First-principles data

We ran PBEsol on the band of the antisymmetric B-Cl stretch of Cl bonded to B (mixed with the skeletal bend at B bonded to two Cl and O; one mode per cell) at the reacting site after the step O-H* + BCl3 → O-BCl2* + HCl on α-cristobalite SiO2(101) slab bearing 4.9 single silanols (≡Si-OH) per square nanometer of surface (supercell cross-section 1.6 nm²) (remark: the product may have lower forms) and found that its mean length of the stretching bonds is 1.757 Å.
When the band of the O-H stretch of OH bonded to Hf (one mode per cell) at the reacting site before the step O-H* + TiCl4 → O-TiCl3* + HCl on hydroxylated m-HfO2(-111) with 2.3 terminal and 2.3 bridging OH groups per nm² (supercell cross-section 1.3 nm²) is calculated with rev-vdW-DF2, the mean length of the stretching bonds is 0.972 Å.
We ran rev-vdW-DF2 on the band of the Si-N stretch of NH2 bonded to Si (mixed with the motion of the slab's own bonds; 7 modes per cell) at the reacting site before the step N-H* + MoCl5 → N-MoCl4* + HCl on (0001) surface of β-Si3N4 bearing 6.0 NH2 and 6.0 NH per square nanometer (supercell cross-section 1.5 nm²) and found that its mean length of the stretching bonds is 1.741 Å.
When the band of the antisymmetric N-C stretch of CH3 bonded to N (the higher in wavenumber of 2 such; one mode per cell) at the reacting site after the step SiMe2(NMe2)2 → SiMe2(NMe2)* + NMe2* on clean α-Al2O3(0001) surface (supercell cross-section 1.4 nm²) is calculated with PBEsol (remark: other bonds also changed, which the equation doesn't show; the product may have lower forms), the mean length of the stretching bonds is 1.441 Å.